Ba3SrTa2O9 (P-3m1), +1.2% biaxial strain in the (10-10) plane by PET-OMat-S (machine-learned potential) → strain energy 2.229 meV atom⁻¹, mean in-plane stress σ∥ (positive = tensile) 1.811 GPa
I4Na2Pb (Cmmm), +2.4% biaxial (001) strain at constant perpendicular cell length by mBJ → theoretical Eg^dir 3.796 eV